Computed values

LAK on r2SCAN geometries predicts that an In atom (bonded to 6 O; 3.94 Å from the defect) at an O vacancy (charge 0; the missing O was bonded to 2 Ga and 1 Zn; nearest metals Ga at 1.4 Å, Ga at 1.7 Å, Zn at 2.0 Å, Zn at 3.0 Å and In at 3.2 Å) in a-InGaZnO (In:Ga:Zn = 2:1:2) (remark: such values missed their lab check, which had only other elements; a learned potential made the glass) has a quadrupole coupling C_Q of ¹¹⁵In of -160 MHz.

LAK on r2SCAN geometries predicts that an In atom (bonded to 6 O; 2.91 Å from the defect) at interstitial H (charge -1; as a hydroxyl; nearest metals Ga at 2.5 Å, In at 2.7 Å, In at 2.9 Å, In at 2.9 Å and Zn at 3.0 Å) in am-InGaZnO4 (remark: such values missed their lab check, which had only other elements; a learned potential made the glass; it may ionize in a larger cell; metals trap two of the electrons, and in HSE06 such forms are almost never as stable as charge +1; includes a lasting rearrangement of the glass) has a quadrupole coupling C_Q of ¹¹⁵In of 303 MHz.

LAK on r2SCAN geometries gives an In atom (bonded to 5 O; to 6 O without the defect; 3.91 Å from the defect) at an O vacancy holding one H (charge +1; as H on metal; the missing O was bonded to 2 Ga and 1 Zn; nearest metals Ga at 1.9 Å, Zn at 1.9 Å, Ga at 2.4 Å, Ga at 2.4 Å and Ga at 3.4 Å) in a-InGaZnO (In:Ga:Zn = 2:1:1) (remark: such values missed their lab check, which had only other elements; a learned potential made the glass) a quadrupole coupling C_Q of ¹¹⁵In of 293 MHz.

LAK on r2SCAN geometries gives an In atom (bonded to 4 O; 3.94 Å from the defect) at interstitial H (charge +1; as a hydroxyl; nearest metals In at 2.5 Å, In at 2.7 Å, In at 2.7 Å, In at 2.9 Å and In at 3.2 Å) in amorphous In-Ga mixed oxide with a molar In-to-Ga ratio of 3:1 (remark: such values missed their lab check, which had only other elements; a learned potential made the glass) a quadrupole coupling C_Q of ¹¹⁵In of -321 MHz.

r²SCAN gives an In atom (bonded to 6 O; 2.75 Å from the defect) at interstitial H (charge -1; as H on metal; nearest metals In at 1.9 Å, In at 2.0 Å, In at 2.8 Å, In at 2.8 Å and In at 3.3 Å) in am-In2O3 (remark: such values missed their lab check, which had only other elements; a learned potential made the glass; usually not the lowest form at this charge) a quadrupole coupling C_Q of ¹¹⁵In of -243 MHz and a field-gradient asymmetry η of 0.31.

r²SCAN gives an In atom (bonded to 6 O; 3.67 Å from the defect) at interstitial H (charge -1; as H on metal; nearest metals Zn at 1.7 Å, Zn at 1.7 Å, Zn at 2.9 Å, Ga at 3.0 Å and Zn at 3.3 Å) in a-InGaZnO (In:Ga:Zn = 1:3:6) (remark: such values missed their lab check, which had only other elements; a learned potential made the glass; usually not the lowest form at this charge; includes a lasting rearrangement of the glass; the sign means little, as η is near 1) a quadrupole coupling C_Q of ¹¹⁵In of 60 MHz and a field-gradient asymmetry η of 0.95.

r²SCAN gives an In atom (bonded to 6 O; to 5 O without the defect; 3.06 Å from the defect) at interstitial H (charge -1; as a hydroxyl; nearest metals Ga at 2.3 Å, Ga at 2.5 Å, In at 2.7 Å, Ga at 2.9 Å and In at 3.1 Å) in amorphous In-Ga oxide (In:Ga = 1:2) (remark: such values missed their lab check, which had only other elements; a learned potential made the glass; metals trap two of the electrons, and in HSE06 such forms are almost never as stable as charge +1; the sign means little, as η is near 1) a quadrupole coupling C_Q of ¹¹⁵In of 224 MHz and a field-gradient asymmetry η of 0.98.

r²SCAN predicts that an In atom (bonded to 5 O; to 6 O without the defect; 2.52 Å from the defect) at an O vacancy (charge +2; the missing O was bonded to 1 In, 2 Ga and 1 Zn; nearest metals Ga at 2.4 Å, Zn at 2.5 Å, In at 2.5 Å, Ga at 2.8 Å and Ga at 3.6 Å) in amorphous In-Ga-Zn oxide (In:Ga:Zn = 1:2:1) (remark: such values missed their lab check, which had only other elements; a learned potential made the glass) has a quadrupole coupling C_Q of ¹¹⁵In of 268 MHz and a field-gradient asymmetry η of 0.15.

r²SCAN predicts that an In atom (bonded to 5 O; 2.61 Å from the defect) at an O vacancy holding two H (charge +2; as one H on metal and a hydroxyl; the missing O was bonded to 3 In and 1 Ga; nearest metals In at 2.2 Å, In at 2.2 Å, In at 2.3 Å, Ga at 2.4 Å and In at 3.1 Å) in a-InGaZnO (In:Ga:Zn = 4:1:1) (remark: such values missed their lab check, which had only other elements; a learned potential made the glass) has a quadrupole coupling C_Q of ¹¹⁵In of 64 MHz and a field-gradient asymmetry η of 0.52.

HSE06 on r2SCAN geometries predicts that an In atom (bonded to 6 O; to 5 O without the defect; 2.67 Å from the defect) at interstitial H (charge -1; as a hydroxyl; nearest metals Zn at 2.4 Å, In at 2.6 Å, Zn at 2.6 Å, In at 2.7 Å and Zn at 2.9 Å) in a-InGaZnO (In:Ga:Zn = 5:1:3) (remark: such values missed their lab check, which had only other elements; a learned potential made the glass; it may ionize in a larger cell; metals trap two of the electrons, and in HSE06 such forms are almost never as stable as charge +1; includes a lasting rearrangement of the glass; the sign means little, as η is near 1) has a quadrupole coupling C_Q of ¹¹⁵In of -224 MHz.

LAK on r2SCAN geometries predicts that an In atom (with a share of the trapped electrons; neighbours O at 2.06, 2.14, 2.20 and 2.28 Å; nearest metal In at 2.74 Å; 3.97 Å from the defect) at interstitial H (charge -1; as a hydroxyl; nearest metals In at 2.6 Å, Ga at 2.7 Å, In at 2.8 Å, In at 2.9 Å and In at 2.9 Å) in a-InGaZnO (In:Ga:Zn = 2:2:1) (remark: such values missed their lab check, which had only other elements; a learned potential made the glass; the structure isn't a minimum in HSE06; metals trap two of the electrons, and in HSE06 such forms are almost never as stable as charge +1; includes a lasting rearrangement of the glass; the sign means little, as η is near 1) has a quadrupole coupling C_Q of ¹¹⁵In of 112 MHz and a field-gradient asymmetry η of 0.88.

LAK on r2SCAN geometries gives an In atom (bonded to 5 O; 3.87 Å from the defect) at interstitial H (charge +1; as a hydroxyl; nearest metals Ga at 2.4 Å, In at 2.7 Å, Ga at 3.0 Å, Ga at 3.0 Å and In at 3.1 Å) in amorphous In-Ga mixed oxide with a molar In-to-Ga ratio of 1:1 (remark: such values missed their lab check, which had only other elements; a learned potential made the glass) a quadrupole coupling C_Q of ¹¹⁵In of -171 MHz.